Simulation summary

Formula, Space group, System, Method, Remark, Result
Al2Co3Mo, P4/mmm, "In substituting for Al, 25% In", LDA, -, density of states within about 0.4 eV of the Fermi level 0.646 states/eV per atom
Mo2WNbTe8, P-6m2, "Bi substituting for Te (site 1 of 4), 1 in 32", LDA, "doubtful: the cells may differ in a second way, such as a distortion that only some of them made, so their differences needn't come from the stated change", density of states within about 0.4 eV of the Fermi level 0.387 states/eV per atom
Al7Ag2Ca3, R-3m, -, HSE06, -, density of states within about 0.4 eV of the Fermi level 0.325 states/eV per atom
La13Zn2, P-1, -, HSE12, -, density of states within about 0.4 eV of the Fermi level 1.006 states/eV per atom
Y4Zn3Al, Pmmm, -, LDA, -, density of states within about 0.4 eV of the Fermi level 0.822 states/eV per atom
WZrN2, P-6m2, -, GAM, -, density of states within about 0.4 eV of the Fermi level 0.401 states/eV per atom
InTiZrHf, Pmmm, -, optB88-vdW, -, density of states within about 0.4 eV of the Fermi level 1.104 states/eV per atom
Ga3Ir2Ti3, P-62m, -, r2SCAN+SOC, -, density of states within about 0.4 eV of the Fermi level 0.419 states/eV per atom
ordered BaMg1.5Zn0.5, R-3m, "In substituting for Mg, 1 in 12", PBEsol, -, density of states within about 0.4 eV of the Fermi level 0.863 states/eV per atom
Au2PtBa6P, R3, -, rev-vdW-DF2, -, density of states within about 0.4 eV of the Fermi level 0.739 states/eV per atom
Ga2Ti3N, P4_132, "neutral Ti vacancy, 24-atom cell", vdW-DF, -, density of states within about 0.4 eV of the Fermi level 0.671 states/eV per atom
CoTiGe, Pnma, -, LDA, -, density of states within about 0.4 eV of the Fermi level 0.770 states/eV per atom
Ag3SiTe4, I-42m, "Ga substituting for Si, 1 in 5", r2SCAN, -, density of states within about 0.4 eV of the Fermi level 0.505 states/eV per atom
Al3MgBa, I-4m2, -, r2SCAN, -, density of states within about 0.4 eV of the Fermi level 0.336 states/eV per atom
Ni3PdGeSi, P3m1, "Zn substituting for Pd, 1 in 6", HSE06, -, density of states within about 0.4 eV of the Fermi level 0.305 states/eV per atom
Pt5PdFe2, I4/mmm, -, r2SCAN, not the ground state, density of states within about 0.4 eV of the Fermi level 0.765 states/eV per atom; spin polarisation near the Fermi level -33.66 %; largest spin moment on one atom 3.570 μB; orbital moment of the most magnetic element 0.066 μB; energy of mixing from FePd3 and FePt3 in the Pm-3m structure -9.192 meV/atom